formula; space group; functional; remark; result
Te2SO7; Pmn2_1, orthorhombic; r²SCAN with spin–orbit coupling; -; "valence-band spin splitting 1 meV; spin-splitting energy ΔE (CB) 0.00 meV"
DyPdZn; P-62m, hexagonal; r²SCAN; metallic, and in good metals electrons carry most of the heat; "electronic part of the thermal conductivity at room temperature derived from the electrical resistivity via the W–F law 14 W/m·K; bulk-to-shear modulus ratio 3.73; longitudinal speed of sound 3.73 km s⁻¹; vt 1.66 km s⁻¹; Debye-averaged speed of sound 1.87 km s⁻¹; θD 208 K; theoretical minimum κL 0.55 W/m·K"
CuAuF5; C2/c, monoclinic; r²SCAN+rVV10; elastically unstable; elastic tensor component C46 2.6 GPa
ZrPd6Ag; P4/mmm; r²SCAN; -; "elastic tensor component C11 201 GPa; elastic tensor component C12 152 GPa; elastic tensor component C13 147 GPa; elastic tensor component C33 206 GPa; elastic tensor component C44 82.3 GPa; elastic tensor component C66 87.0 GPa"
Li2Fe(HPO4)(PO4); P21; r²SCAN+U shifted to the HSE06 gap; -; "direct absorption edge (α = 1 μm⁻¹) 3.96 eV; calculated absorption edge offset above Eg 0.05 eV; direct absorption edge (α = 10 μm⁻¹) 4.06 eV; α_dir(589 nm) 0.00 per μm; ideal PCE at 0.5 μm absorber thickness (direct transitions only) 0.0 %"
La2Ir3AgSb4; P-4m2, tetragonal; r²SCAN; -; E_form -0.72 eV per atom
ordered Mg0.5Zn0.5Rh; Fm-3m, cubic; r²SCAN; metallic, and in good metals electrons carry most of the heat; "electronic part of the thermal conductivity at room temperature derived from the electrical resistivity via the W–F law 130 W/m·K; bulk-to-shear modulus ratio 2.19; longitudinal speed of sound 5.40 km s⁻¹; vt 2.88 km s⁻¹; Debye-averaged speed of sound 3.22 km s⁻¹; θD 398 K; theoretical minimum κL 1.1 W/m·K"
Sr2GaSi2; C2/m; r²SCAN; -; "nearest-neighbour Si–Si distance 2.33 Å; dNN(Ga–Si) 2.48 Å; dNN(Sr–Si) 3.14 Å"